Computed values

formula, symmetry, system, theory, result, expt.
KTeF5, Cm, -, r2SCAN+rVV10, crystal density 3.90 g/cm3; energy above the convex hull of competing phases 26 meV/atom; cohesive energy (E_coh) 3.71 eV/atom, "KTeF5 (Pbcm): density = 3.54 g/cm³ (single crystal, X-ray density, single-crystal X-ray diffraction)"
SrMgBiH, P-3m1, -, HSE06 hybrid DFT, calculated energy gap 1.41 eV, -
Na2InO2F, P-3m1, -, r2SCAN meta-GGA, atomic volume 12.3 A^3/atom, -
YScS2, "P-6m2, hexagonal", -, r2SCAN with the coupling to phonons, electronic specific heat coefficient γ calculated with r2SCAN 3.94 mJ/(mol K²), -
CsNb2HO5, "C2, monoclinic", nonmagnetic calculation, r2SCAN meta-GGA, crystal density 4.61 g/cm3; cohesive energy (E_coh) 5.75 eV/atom, -
Li2IrC, "Immm, orthorhombic", -, r2SCAN meta-GGA, crystal density 7.61 g/cm3; energy above the convex hull of competing phases 150 meV/atom; cohesive energy (E_coh) 4.54 eV/atom; density of states at the Fermi level 0.23 per eV per atom, -
laitakarite (Bi4Se3), -, -, HSE06 with spin-orbit coupling, "HSE06+SOC band gap 0.00 eV; topological bandgap E_g,topo (HSE06) 0.00 eV", -
NaNiSb2, "P-3m1, trigonal", -, r2SCAN meta-GGA, ρ(300 K) 18.7 μΩ-cm, -